crystal  space group  method  result
Ru₃Y₂  Cmce, #64  DFT-r2SCAN  calculated band gap 0.00 eV
AlFe₇ZnZr₃  R3m, #160  DFT-r2SCAN  mean Bader basin volume (Zr) 14.5 Å³; mean Bader basin volume (Fe) 14.5 Å³; mean Bader basin volume (Zn) 14.9 Å³; mean Bader basin volume (Al) 12.7 Å³
AgAlSeS  I212121  DFT-r2SCAN  shear modulus 17.7 GPa; Young's modulus 48.6 GPa; Poisson ratio 0.37; density 4.47 g/cm³; hydrostatic bulk modulus 62.5 GPa; universal anisotropy index 0.68
NaLiCa2F6  R3  DFT-r2SCAN  mean electron effective mass 0.63 electron masses
Na₃NpS₄  P2/c, #13  DFT-r2SCAN  mean Bader charge (Na) 0.86 e; mean Bader charge (Np) 2.03 e; mean Bader charge (S) -1.15 e
C₁₄H₂₀O₅  P2₁, #4  r2SCAN+rVV10 shifted to the HSE06 gap  refractive index at 589 nm (perpendicular to the ab plane) 1.63; refractive index at 589 nm (along b) 1.70; refractive index at 589 nm (along a) 1.74
As₄BaSr₂  Fdd2, #43  r2SCAN+rVV10  quadrupole coupling size (Sr) 22.1 MHz; highest NQR line (Sr) 3.58 MHz
NbBe3  R-3m  DFT-r2SCAN  states at the Fermi level per eV per atom of its element (Nb 4d) 0.70
AlOTi₃  Pm-3m, #221  DFT-r2SCAN  site moments (Ti) 0.28 μB
F₅Li₂V  C2/c, #15  DFT-HSE06  sizes of the largest moments within atomic spheres (V) 1.52 μB
PdRuZr₆  I4/mmm, #139  DFT-r2SCAN  field gradient Vzz (Ru) -6.95 ×10²¹ V/m²; field gradient's asymmetry (Ru) 0.00; quadrupole coupling size (Ru) 77.3 MHz; highest NQR line (Ru) 23.2 MHz; field gradient Vzz (Pd) -2.72 ×10²¹ V/m²; field gradient's asymmetry (Pd) 0.00
Cu₂MgMn₄O₂₄P₆  P1, #1  r2SCAN+U  bulk over shear modulus 2.24; longitudinal sound speed 6.34 km/s; transverse sound speed 3.35 km/s; mean sound speed 3.75 km/s; Debye temperature 489 K; minimum lattice thermal conductivity 1.4 W/(m K)
Cu₂F₃  Imm2, #44  DFT-r2SCAN  net magnetic moment 0.20 μB per atom
Br₆Cu₂Mn  C2/c, #15  r2SCAN+U+rVV10  magnetisation 0.15 T
Y6GeC2S3  C2/m  DFT-r2SCAN  plasma frequency 1.78 eV; rms Fermi velocity 4.85 ×10⁵ m/s; resistivity times mean free path 79.8 ×10⁻¹⁶ Ω m²; lowest plasma frequency 1.59 eV; highest plasma frequency 2.06 eV; resistivity times mean free path along best axis 55.3 ×10⁻¹⁶ Ω m²
AgCa₄In  P2₁/m, #11  DFT-r2SCAN  colour CIELAB (L*) 84; colour CIELAB (a*) -1; colour CIELAB (b*) 6; colour CIELAB (C*) 6
MgPd₃Sn  C2/c, #15  DFT-r2SCAN  plasma frequency 6.16 eV; rms Fermi velocity 8.79 ×10⁵ m/s; resistivity times mean free path 11.6 ×10⁻¹⁶ Ω m²; lowest plasma frequency 4.70 eV; highest plasma frequency 7.06 eV; resistivity times mean free path along best axis 8.82 ×10⁻¹⁶ Ω m²
RhTa₅  Cmmm, #65  DFT-r2SCAN  reflectance (450 nm) 57 %; reflectance (550 nm) 61 %; reflectance (633 nm) 62 %; reflectance (650 nm) 64 %
AsHS₄Tl₂  P1, #1  r2SCAN+rVV10  quadrupole coupling size (H) 0.134 MHz; highest NQR line (H) 0.104 MHz
Hf2NiPd3Al2  P3m1  DFT-r2SCAN  mean Bader charge (Hf) 1.79 e; mean Bader charge (Ni) -1.42 e; mean Bader charge (Pd) -1.81 e; mean Bader charge (Al) 1.63 e
MnO₂₄P₆Ta₃  P1, #1  DFT-HSE06  calculated band gap 3.04 eV
BaFeGe₂  C2/m, #12  DFT-r2SCAN  states at the Fermi level 0.44 per eV per atom
Na₂SiTe₄Zn  I-42m, #121  r2SCAN+rVV10  electrons per atom (filled shells, Zn 3d) 10; band centre from the valence band top (filled shells, Zn 3d) -6.66 eV; electrons per atom (filled shells, Si 3p) 2.5; electrons per atom (filled shells, Te 5s) 1.8; band centre from the valence band top (filled shells, Te 5s) -10.58 eV; electrons per atom (filled shells, Te 5p) 4.7
Ba2AuIn5  Cmcm  DFT-r2SCAN  permittivity at 633 nm (ε1) -3.5; permittivity at 633 nm (ε2) 22
BaPtSi  P2₁/c, #14  DFT-r2SCAN  unscreened plasma energy of free electrons 2.28 eV; least unscreened plasma energy over polarisations 1.82 eV; lowest plasmon 11.02 eV; plasmonic quality −ε1/ε2 at 633 nm 0.04; sunlight absorbed by an opaque piece 53 %; daylight through a 10 nm film 42 %
Al₄Eu₂Ge₂Rh  I4/mmm, #139  DFT-r2SCAN  quadrupole coupling size (Ge) 3.66 MHz; highest NQR line (Ge) 0.610 MHz
Rb2NaCu2Br6  C2/m  r2SCAN+U+rVV10  site moments (Cu) 0.24 μB
HKMn₂O₉P₂  P2₁/m, #11  r2SCAN+U  bulk over shear modulus 2.40; longitudinal sound speed 6.27 km/s; transverse sound speed 3.24 km/s; mean sound speed 3.63 km/s; Debye temperature 470 K; minimum lattice thermal conductivity 1.3 W/(m K)
GaNdPt  Pnma, #62  DFT-r2SCAN  states at Fermi level with spin-orbit coupling 0.52 per eV per atom
Ag₂GeHgS₄  I-42m, #121  DFT-r2SCAN  electrons per atom (filled shells, Ag 4d) 9.8; band centre from the valence band top (filled shells, Ag 4d) -3.08 eV; electrons per atom (filled shells, Hg 5d) 10; band centre from the valence band top (filled shells, Hg 5d) -6.76 eV; electrons per atom (filled shells, Ge 4s) 1.2; band centre from the valence band top (filled shells, Ge 4s) -10.62 eV
ClCs₃F₂  P-3m1, #164  r2SCAN+rVV10  electrons per atom (filled shells, Cs 5p) 5.9; band centre from the valence band top (filled shells, Cs 5p) -5.91 eV; electrons per atom (filled shells, Cl 3p) 5.8; band centre from the valence band top (filled shells, Cl 3p) -0.23 eV; electrons per atom (filled shells, F 2p) 5.9; band centre from the valence band top (filled shells, F 2p) -1.02 eV
AlMnO₅P  P2₁/c, #14  r2SCAN+U  electrons per atom (filled shells, Mn 3d) 5.2; band centre from the valence band top (filled shells, Mn 3d) -2.34 eV; electrons per atom (filled shells, Al 3p) 0.7; band centre from the valence band top (filled shells, Al 3p) -5.26 eV; electrons per atom (filled shells, P 3p) 1.0; band centre from the valence band top (filled shells, P 3p) -6.70 eV